When SiH₃SiHSiH₃ on Si-terminated NiSi₂(111) with 1.7 preadsorbed PF₃ per nm² (lateral cell area: 1.15 nm²) is calculated with RPBE//rev-vdW-DF2 (remark: the same calculation in rev-vdW-DF2 missed its lab check on clean surfaces; an adsorbed state may be short-lived), the energy of formation from SiH₄(g) and H₂(g) is -0.10 eV and the E_ads − E_ads(clean surface), positive if weaker is -0.08 eV. We ran r2SCAN on interstitial H near the β-Ga₂O₃(010)/a-SiO₂ interface (0.0 Å into the β-Ga2O3 from interface 2, bonded to 1 O at charge +1, bonded to 1 Ga at charge -1, Fermi level at the VBM of β-Ga2O3, against H2 molecules) (remark: one site in one model; the H stays a proton, with its electrons on the stack's own atoms; not checked against measurements) and found that its E_f (q = 0) is -0.63 eV. We ran RPBE//rev-vdW-DF2 on SiH₂I* on Si-terminated PtSi(011) (b < a < c) at a preadsorbed Pt coverage of 17.7 nm⁻² (lateral cell area: 1.58 nm²) (remark: the same calculation in rev-vdW-DF2 missed its lab check on clean surfaces; the surface itself rearranges; an adsorbed state may be short-lived) and found that its ΔE_f (vs. SiH₄(g), HI(g), H₂(g)) is -1.73 eV and its E_ads − E_ads(clean surface), positive if weaker is -0.50 eV. We ran r2SCAN on an H interstitial near where SiO₂ meets the (1-100) face of GaN (0.1 Å into the amorphous SiO2 from interface 1, bonded to 1 O at charge +1, bonded to 1 Si at charge -1, Fermi level at the VBM of GaN, against H2 molecules) (remark: one site in one model; not checked against measurements) and found that its E_f (q = -1) is 2.69 eV.